Simulation summary

r²SCAN gives a neutral vacancy on the Si sublattice (site 2 of 2) in PdNiSi2 (palladium nickel silicide) (space group Pmn21, #31) (supercell size: 32 atoms) a density of states within about 0.4 eV of the Fermi level of 0.261 states/eV per atom.
WC gives Ge2Si2TaTi (space group F222, #22) a density of states within about 0.4 eV of the Fermi level of 0.297 states/eV per atom.
MS2 predicts that a neutral vacancy in hcp iridium (supercell size: 36 atoms) has a density of states within about 0.4 eV of the Fermi level of 1.129 states/eV per atom.
r²SCAN gives Mg on the Si site (site 1 of 6) in SiSn (space group P3m1, #156) (x_Mg = 16.7%) a density of states within about 0.4 eV of the Fermi level of 0.199 states/eV per atom.
PBEsol gives Sn on the Zr site in Zr2N (zirconium nitride) (space group P42/mnm, #136) (substituted fraction x = 1/16) a density of states within about 0.4 eV of the Fermi level of 0.515 states/eV per atom.
PBEsol gives a neutral Zr-on-Hf antisite defect in HfZr2AlC4 (hafnium zirconium aluminum carbide) (space group Pmmm, #47) (supercell size: 32 atoms) a density of states within about 0.4 eV of the Fermi level of 0.367 states/eV per atom.
PBE predicts that Hf2CuAl3 (space group R-3m) has a density of states within about 0.4 eV of the Fermi level of 0.680 states/eV per atom.
LAK predicts that As on the Si site (next to 3 Mn and 6 Sc) in ScMnSi (scandium manganese silicide) (space group P-62m, #189) (x_As = 16.7%) has a density of states within about 0.4 eV of the Fermi level of 0.534 states/eV per atom, a spin polarisation near the Fermi level of -15.46 %, a net spin moment of the cell of 14.94 μB and a largest spin moment on one atom of 3.002 μB.
PBEsol gives the Ag-Ni-In compound AgNiIn4 (space group I422, #97) a density of states within about 0.4 eV of the Fermi level of 0.450 states/eV per atom.
TPSS predicts that Bi substituting for Nb in Ti2NbN3 (space group I4/mmm) (1 in 5) has a density of states within about 0.4 eV of the Fermi level of 0.445 states/eV per atom.
PBEsol gives a neutral Ga-on-In antisite defect in GaInNSb (space group R3m, #160) (supercell size: 28 atoms) a density of states within about 0.4 eV of the Fermi level of 0.250 states/eV per atom.
PBEsol gives the Pd-Pt-Zn-Al compound PdPt5ZnAl (space group I212121, #24) a density of states within about 0.4 eV of the Fermi level of 0.711 states/eV per atom and an energy of mixing from Pt6ZnAl and Pd6ZnAl in the P4/mmm structure of -2.742 meV/atom.
r²SCAN predicts that AsCrP (space group C2/m, #12) has a density of states within about 0.4 eV of the Fermi level of 0.290 states/eV per atom.
PBE gives a neutral vacancy on the In sublattice in Sc-Pt-In compound ScPtIn (space group P31m, #157) (supercell size: 27 atoms) a density of states within about 0.4 eV of the Fermi level of 0.595 states/eV per atom.
PBE predicts that ZrTiSi2 (zirconium titanium silicide) (space group Pmc21, #26) has a density of states within about 0.4 eV of the Fermi level of 0.390 states/eV per atom.
r²SCAN predicts that a neutral C vacancy (site 1 of 5) in HfTa2Nb2C5 (space group Cm) (30-atom cell) has a density of states within about 0.4 eV of the Fermi level of 0.316 states/eV per atom.